Computed values

r2SCAN+U gives perovskite TlCrO3(100) surface (2 O termination above TlO) a perpendicular relaxation of the outermost oxygen atoms away from the slab's central plane of -0.19 Å.